DFT results

optB88-vdW run on YGaI (P-3m1), sheet, 2 layers finished: cleavage energy Ecl = 0.32 J m-2
r²SCAN run on Y3PtAuAgIn3 (P3), neutral In-on-Y antisite, 27-atom cell finished: near-Fermi-level density of states (DOS, window half-width ≈ 0.4 eV) = 0.392 states/eV per atom
LDA+U run on Nb2O5 (P-1) finished: calculated energy gap = 2.05 eV [experiment: Nb2O5 (amorphous): band gap = 3.4 eV]
HSE06 run on hexagonal delafossite CuYO2, (11-20) surface, 3.5 Å thick layer finished: calculated energy gap = 3.79 eV [experiment: bulk CuYO2 (phase not stated): optical gap = 3.5 eV]
optB88-vdW run on MoTaN (P4/nmm), La_Ta center, 1-in-8 replacement finished: near-Fermi-level density of states (DOS, window half-width ≈ 0.4 eV) = 0.290 states/eV per atom
r²SCAN+SOC run on Ag4HfSc (P4/mmm), (101) surface, 13.0 Å thick layer (remark: doubtful: it includes the strain energy of another functional's geometry) finished: surface formation energy = 1.78 J m-2
HSE06 run on ZnCa3O4 (Pmn2_1), Zn_Ca× center (site 1 of 2), 32-atom host supercell finished: average outward displacement of the defect's nearest neighbors = -0.109 Å, maximum host-atom displacement Δr_max = 0.268 Å
PBEsol run on PdLa2O2 (I4/mmm) finished: calculated lowest direct band-gap energy E_dir = 0.520 eV
BEEF-vdW run on Cd6STe5 (P3m1), Al_Cd center (site 4 of 6), 1-in-18 replacement (remark: doubtful: it includes the strain energy of another functional's geometry) finished: substitution energy = 0.68 eV
optPBE-vdW run on CoMnTiGe (F-43m), (110) surface, 4.1 Å thick layer (remark: doubtful) finished: highest spin moment of any atom = 2.075 μ_B
optB88-vdW run on Rh2ZrHf3 (P4mm), Nb_Zr center, 1-in-4 replacement (remark: doubtful: it includes the strain energy of another functional's geometry) finished: substitution energy = 0.42 eV
BEEF-vdW run on FeYSi (P4/nmm), (100) surface, 12.0 Å thick layer (remark: doubtful: it includes the strain energy of another functional's geometry) finished: surface formation energy = 1.78 J m-2